Compound & Space group & Case & Functional & Result & observed \\
\hline
ordered Mg2Si0.5Ge0.5 & P4/mmm & copper at the magnesium position (Cu_Mg), 1 in every 16 substituted & PBE & substitution energy E_sub 0.96 eV & - \\
Hg2AlIn3Te8 & C2 & - & PBE+D3(BJ) & hole effective mass mh* harmonically averaged over directions 0.159 m₀ & - \\
B1 aluminium nitride & - & - & SevenNet-l3i5 (machine-learned potential) & ΔHf -1.28 eV per atom & AlN (hexagonal, P63mc): formation enthalpy = -318 kJ/mol (298 K) \\
(100)-oriented magnesium metagermanate surface & C2/m & 6.2 Å thick & RPBE & E_vac − E_VBM 7.62 eV & - \\